Simulation summary

With r²SCAN ΔSCF, we obtain for an In atom (with a share of the trapped electrons; neighbours O at 2.27, 2.41 and 2.46 Å; nearest metal Ga at 3.30 Å; 2.51 Å from the defect) at interstitial H (charge -1; as a hydroxyl; nearest metals Zn at 2.5 Å, In at 2.5 Å, In at 2.6 Å, Zn at 2.6 Å and In at 3.6 Å) in InGaZnO4 (amorphous, low density, 5.24 g/cm³) (remark: not checked against measurements; a learned potential made the glass; metals trap two of the electrons, and in HSE06 such forms are almost never as stable as charge +1; includes a lasting rearrangement of the glass; without the cell's charged background, about 0.2 eV higher per unit of positive charge) a ΔEB(In 3d) with respect to the pristine-film In average of -0.25 eV.
With ωB97M-V//r²SCAN+rVV10, we obtain for the reaction C3H9Si* + H2O → C3H10OSi + H* at a full inhibitor layer of (dimethylamino)trimethylsilane (bound by SiMe3(NMe2) + H* → SiC3H9* + C2H7N; 2.5 per nm²) on amorphous HfO2 with 6.7 OH per nm² (1.19 nm² cell) (remark: r2SCAN+rVV10 missed its lab check on layers' densities and losses; a higher saddle may lie on the way; one patch of a glass that a learned potential made) an energy barrier with respect to the adsorbed state of 2.02 eV and a saddle-point energy relative to the isolated reactants of 0.99 eV.
Calculations on Rh_2 supported on the 0.5 ML (2×1) phase of O chemisorbed in the threefold hollows of Mo(110) (most stable structure found, including reactions with the surface) with r²SCAN+rVV10 (remark: may include a change of the surface itself; it reacts with the surface, and a lower structure may well be missing) yield a shortest intracluster Rh–Rh distance of 2.79 angstrom, a nearest-neighbour distance to surface Mo of 2.38 angstrom, a net Bader charge of the cluster of -0.98 e, a ms of the cluster (Hirshfeld, net) of 0.0 μ_B and a cluster/support interaction energy with the isolated cluster kept at its adsorbed geometry (positive for attraction) of 7.97 eV.
With r2SCAN, we obtain for a Ga atom (bonded to 4 O at 1.83 to 1.87 Å) in amorphous indium gallium zinc oxide with an atomic ratio of In:Ga:Zn = 2:3:1 (quenched sample no. 2, free of defects) (remark: such values missed their lab check; a learned potential made the glass) a ⁷¹Ga NMR quadrupolar coupling parameter C_Q of 8.0 MHz and an electric-field-gradient (EFG) asymmetry η of 0.64.
With rev-vdW-DF2, we obtain for HI adsorbed on bare Rh(111) (coverage 1.01 per nm², intact) (remark: the same calculation in r2SCAN+rVV10 missed its lab check; at best metastable, as a reacted form is lower in r2SCAN+rVV10) an adsorbate binding energy Eb (more negative = stronger binding) of -0.84 eV.
With transition-state theory on r²SCAN+rVV10, we obtain for the reaction SiHCl* → SiCl* + H* (decomposition of an adsorbed fragment; the group's H moves to a surface Si atom that is bonded to its site) bridging neighbouring atoms of two dimers in one row (Si and Si) on clean Si(001)-(2×1) apart from the reaction site (surface cell area 2.36 nm²) (remark: this method missed its lab check on barriers; a spin crossing wasn't calculated; a state with two lone dangling bonds may have a lower, spin-polarized form) a log10 k (k in s⁻¹) at 400 °C of 7.1, a log10 k (k in s⁻¹) at 600 °C of 8.6, a log10 k (k in s⁻¹) at 800 °C of 9.5 and a log10 k (k in s⁻¹) at 1000 °C of 10.1.
Calculations on a freestanding (-111)-oriented monoclinic Hf0.5Zr0.5O2 (P21/c) thin film with a thickness of 5 cation layers (cations ordered in alternating Hf and Zr planes, 4 H2O per surface, in-plane cell area 44 Å²) with r²SCAN+rVV10 (remark: not checked against measurements; some molecules are loosely bound and turn easily; sensitive to the arrangement of H) yield an ECN of cation layer 1 from the higher-vacuum-level face of 6.7, an ECN of cation layer 2 from the higher-vacuum-level face of 6.8, an ECN of cation layer 3 from the higher-vacuum-level face of 6.7, an ECN of cation layer 4 from the higher-vacuum-level face of 6.8 and an ECN of cation layer 5 from the higher-vacuum-level face of 6.7.
With LAK + Landauer transport, we obtain for F at the Σ5 (310)[001] symmetric tilt grain boundary in bcc W (interstitial, 6.3 solute atoms per nm²) (remark: the same calculation in r2SCAN missed its lab check on pure metals' clean boundaries; the solute changed the boundary's structure; may not be converged) a solute contribution to the specific grain boundary resistance of 0.63 fΩ m², a specific resistance (resistance × area) of 1.92 fΩ m², a mean reflection coefficient for electrons of 59.5 % and a Landauer conductance per unit area of 0.3104 ×10¹⁵ S/m².
With B3LYP-D4/C-PCM, we obtain for the third intermediate in the aqueous cleavage of the Si-N bond of Si(OSiH3)3-NHSiH3 (a cluster model of silicon oxynitride) by water (3 further explicit waters, in pure water, associative path; at this point: adduct) a Si(central)–N(leaving) bond length of 2.059 angstrom.
Calculations on a free pair of neutral sodium and scandium atoms (lowest-energy spin-unrestricted solution found) with scalar-relativistic r²SCAN yield a net number of unpaired spins at a separation of 1.3 Å of 2, a net number of unpaired spins at a separation of 1.4 Å of 2, a net number of unpaired spins at a separation of 1.5 Å of 2, a net number of unpaired spins at a separation of 1.6 Å of 2, a net number of unpaired spins at a separation of 1.8 Å of 2 and a net number of unpaired spins at a separation of 2 Å of 2.
Calculations on wurtzite AlN with Zn on 8.33% of the cation sites and O on 8.33% of the anion sites (stress-free, one quasi-random Al44Zn4N44O4 cell, uniform polarization reversal through the layered hexagonal structure) with r²SCAN+rVV10 yield a switched charge density along c divided by two (Ps) of 131.1 μC/cm2, an average relative displacement of anions and cations on polarization reversal of 1.191 angstrom and an effective charge of an anion over its travel of -2.88 e.
With r2SCAN, we obtain for the Zr_Si–Na_i center in α-quartz SiO2 (charge +1, atom: O with 1 Si at 1.62 Å, 1 Zr at 1.98 Å and 1 Na at 2.37 Å, 2.0 Å from the defect) a ground-state partial charge on oxygen from Bader analysis of -1.49 e and an O Bader charge variation ΔQ with respect to the perfect lattice of 0.14 e.
Calculations on perovskite BaTiO3 with 4 Sn for Ti in 8 formula units (one quasi-random cell, stress-free, space group Cc, pseudocubic axes a ≤ b ≤ c) with PBEsol (remark: the same calculation in r2SCAN+rVV10 missed its lab check; the cell is polar, so this may be a frozen ferroelectric's response) yield a soft-mode frequency along the a axis of 95 cm^-1, an ω_soft (E ∥ b) of 208 cm^-1, a soft TO mode frequency for E ∥ c of 208 cm^-1, a soft-mode dielectric strength normalised to the sum over all polar phonons (E ∥ a) of 0.11, a fraction of the b-axis ionic permittivity due to the soft mode of 0.13 and a soft-mode share of the c-axis lattice permittivity of 0.13.
With ωB97M-V//r²SCAN+rVV10, we obtain for the reaction [C4H9S]* + MoO2Cl2 → Cl* + [C4H9S]MoO2Cl at a full inhibitor layer of butanethiol (bound by BuSH + OH* → C4H9S* + H2O; 4.1 per nm²), less one molecule per cell, on native oxide of tungsten, modeled as amorphous WO3 with 4.1 OH per nm² (1.46 nm² surface unit cell) (remark: not checked against measurements; in the adsorbed product the ligand only bridges to the surface; one patch of a glass that a learned potential made; other bonds change too) an energy of the adsorbed products relative to the separated reactants of -0.38 eV.
Calculations on an In atom (with a share of the trapped electrons; neighbours O at 2.13, 2.15 and 2.25 Å; nearest metal Zn at 2.82 Å; 5.15 Å from the defect) at an O vacancy holding one H (charge -1; as H on metal; the missing O was bonded to 2 In and 1 Zn; nearest metals In at 1.9 Å, Zn at 2.1 Å, In at 2.2 Å, In at 3.2 Å and Zn at 3.6 Å) in indium zinc oxide (amorphous, 1 In per 1 Zn) with r2SCAN (remark: a learned potential made the glass; the structure isn't a minimum in HSE06; it may ionize in a larger cell; metals trap two of the electrons, and in HSE06 such forms are almost never as stable as charge +1) yield a Δns in the atomic sphere relative to the same atom without the defect of 0.20.
With r²SCAN+rVV10, we obtain for a bilayer van der Waals heterostructure of SnSe2 on ZrSe2 in the antiparallel AbC AcB configuration (stacking sequence read from the bottom up, capital letters denote anions, lattice-matched by strain) (remark: not checked against measurements) a VBM at Γ relative to the vacuum level above of -5.982 eV, a layer-resolved VBM weight (layer 1, numbered bottom to top) of 99 %, a layer-resolved VBM weight (layer 2, numbered bottom to top) of 1 %, an energy of the conduction band bottom at M with the top-side vacuum level set to zero of -5.234 eV, a proportion of the conduction-band-edge state localised in layer 1 from the bottom of 2 % and a proportion of the conduction-band-edge state localised in layer 2 from the bottom of 98 %.
Calculations on tetragonal LuCoGa5 in #123 (geometry optimized at the r²SCAN level) with LAK + Boltzmann transport with a constant mean free path (remark: the same calculation in r2SCAN missed its lab check; the mean Hall coefficient's sign depends on the scattering that is assumed) yield an ordinary Hall coefficient for B ∥ a and ωcτ ≪ 1 at 295 K (RH < 0 for electrons) of 2.39 ×10⁻¹⁰ m³/C, a low-field ordinary Hall coeff. (295 K, B ∥ c, n-type negative) of -1.80 ×10⁻¹⁰ m³/C and a direction-averaged ordinary low-field Hall coefficient RH at 295 K (negative for electrons) of 0.990 ×10⁻¹⁰ m³/C.
Calculations on the O_N–P_Si center in beta-Si3N4 (C1 geometry, q = -2) with PBEsol at r²SCAN's lattice yield an average distance between the defect O atom and 2 neighboring Si atoms of 1.639 angstrom.
With binary-encounter-Bethe (BEB) theory on Hartree-Fock orbitals with an ωB97M-V threshold, we obtain for gaseous ScHEt2 (name: diethylhydridoscandium) (remark: not checked against measurements; Hartree-Fock's electronic state may differ from DFT's) a total electron impact ionisation cross-section at 70 eV of 15.7 Å², a total electron impact ionisation cross-section at 100 eV of 15.1 Å², a total electron impact ionisation cross-section at 200 eV of 11.8 Å², a total electron impact ionisation cross-section at 500 eV of 6.85 Å² and a total electron impact ionisation cross-section at 1000 eV of 4.14 Å².
With LAK on r²SCAN geometries, we obtain for an O atom (neighbours Zn at 1.89 Å (which has 2 O), Zn at 1.99 Å (4 O), Zn at 2.06 Å (4 O), In at 2.11 Å (5 O); 2.77 Å from the defect) at an O vacancy holding one H (charge 0; as H on metal; the missing O was bonded to 1 In and 3 Zn; nearest metals Zn at 2.0 Å, Zn at 2.2 Å, Zn at 2.3 Å, In at 2.4 Å and Zn at 2.7 Å) in amorphous In-Zn oxide (In:Zn = 1:2) (remark: a learned potential made the glass; it may ionize in a larger cell; this form is never the stable one in HSE06) a local s spin magnetization inside the PAW sphere of 0.008 electrons and a np↑ − np↓ within the atomic PAW sphere of 0.078 electrons.
Calculations on perovskite SrTiO3 with 1 Al and 1 Nb both substituting for Ti per 4 formula units (zero-stress geometry in P4/m, lowest-energy atomic arrangement found, axes chosen so that apc ≤ bpc ≤ cpc) with LDA (remark: not checked against measurements) yield a cell length a of 3.831 angstrom, a unit cell parameter b of 3.831 angstrom, a length of lattice vector c of 3.884 angstrom, a unit-cell volume per formula unit (V/Z) of 57.02 Å3 and an average M–X–M angle between connected octahedra of 171.4 °.
Calculations on the aqueous cleavage of the Si-O bond of Si(CH3)2(CH2OC(O)(C(CH3)(=CH2)))-OCH2CH3 by acid hydrolysis with H3O⁺ (with 3 extra explicit water molecules and 1 M etchant, via an associative route) with r²SCAN-D4/SMD//B3LYP-D4 (remark: this method missed its lab check; the change with temperature is unreliable) yield a log10 of the reaction rate per bond in 1/s from the Eyring equation at 80 °C with 1 M etchant of 1.0 and a log10 of the reaction rate per bond in 1/s from the Eyring equation at 160 °C with 1 M etchant of 1.3.
Calculations on the reaction chain-C6* → CCCC* + C2* on Si-terminated CoSi2(111) (chain-C6: a chain of bare carbon atoms) with rev-vdW-DF2 (remark: this method missed its lab check; the surface itself rearranges) yield an energy barrier for the surface reaction from the adsorbed initial state of 1.12 eV.
With HSE06, we obtain for Cu_i in zinc-blende GaAs in #216 (lowest-energy configuration for each charge state) a one third of the trace of the isotropic elastic dipole tensor, Tr(P)/3, in the +1 charge state with the Fermi energy at the valence-band edge (positive if the defect expands the lattice) of 4.5 eV.
With ωB97M-V//r²SCAN+rVV10, we obtain for AlMe2Cl adsorbed on bare Si0.5Ge0.5(100), with buckled dimers (p(2×2)) (coverage 0.82 per nm², reacted: split into AlCH3Cl (on Ge and Si) and CH3 (on Si), 1 Al-C bond opened) (remark: the same calculation in r2SCAN+rVV10 missed its lab check; one random arrangement of the alloy; counts from the monomer, though the vapour can be largely dimers; other products may be lower) a reactive chemisorption energy, gas-phase reference (negative = exothermic) of -2.60 eV.
Calculations on electron-induced heterolytic cleavage of gas-phase Co(OAc) into the Co cation and the OAc anion with B2GP-PLYP-D3(BJ)//ωB97X-D3(BJ) (remark: not checked against measurements; spin-contaminated; an electronic state is unsure) yield an Eth (thermochemical, 0 K) of 7.55 eV.
With r²SCAN on HSE06 geometries, we obtain for P on O's site in MgO in Fm-3m (charge +1, spin 1, about D3d symmetry, nucleus: P with 6 Mg at 2.35 Å, part of the defect and with the most spin) a net unpaired spin inside the atomic Voronoi polyhedron of 1.127 electrons.
With HSE06, we obtain for Ta_Ti in macedonite (PbTiO3) (remark: this method missed its lab check on levels) a free-to-bound emission linewidth at 300 K (hole capture in charge state 0) of 0.63 eV.
Calculations on a surface Zr atom (bonded to 6 O, and to F of the adsorbate; 0.8 Å below the adsorbate-free surface's top heavy atom; one of 2 alike) beside reacted hexafluorobutadiene (split into C4F4 (on O and Zr) and 2 × F (on Zr)) on bare monoclinic ZrO2(-111) (coverage 0.75 per nm²) with r²SCAN ΔSCF on r²SCAN+rVV10 geometries (remark: its lab check passed, but had no case like this; its calibration, in a metal, may not carry over; other products may be lower; less sure for a transition metal in a compound) yield a Zr 3d5/2 core-electron binding energy (CEBE) from the adsorbate-free substrate's vacuum level on a scale anchored to one measured line of 186.96 eV.
With PBEsol, we obtain for Lu-doped rocksalt AlN with 8.33% of the cation sites substituted (0 GPa, Al44Lu4N48 quasirandom supercell, single configuration) (remark: the same calculation in r2SCAN+rVV10 missed its lab check) a relative energy with respect to the wurtzite phase of 213.6 meV per formula unit.
Calculations on the short-circuited CoSi2/o-Hf0.5Zr0.5O2/CoSi2 heterostructure (polar Pca2_1 phase, Si-terminated electrodes, all layers (001)-oriented) (8 cation planes thick, ordered alloy, fluorite-type CoSi2 strained to fit the film, abrupt single-domain model, polarization counted from cubic fluorite, at the interface that the polarization points away from) with r²SCAN+rVV10 (remark: not checked against measurements; the electrode is strained by up to 5.1%) yield an area-normalised count of contacts from film oxygen to electrode silicon of 7.6 per nm², a minimum d(O–Si) across the interface (film O, electrode Si) of 1.68 angstrom, an avg. contact length, film O to electrode Si of 1.68 angstrom, an area-normalised count of contacts from film zirconium to electrode silicon of 7.6 per nm², a minimum d(Zr–Si) across the interface (film Zr, electrode Si) of 3.15 angstrom and an avg. contact length, film Zr to electrode Si of 3.25 angstrom.
Calculations on a free pair of neutral arsenic and lutetium atoms (energies in the center-of-mass system, collision at zero impact parameter, lowest state found) with scalar-relativistic r²SCAN (remark: not checked against measurements) yield a closest-approach distance at 1 eV of 1.885 angstrom, a closest-approach distance at 3 eV of 1.806 angstrom, a closest-approach distance at 10 eV of 1.631 angstrom, a closest-approach distance at 30 eV of 1.401 angstrom, a closest-approach distance at 100 eV of 1.131 angstrom and a closest-approach distance at 300 eV of 0.892 angstrom.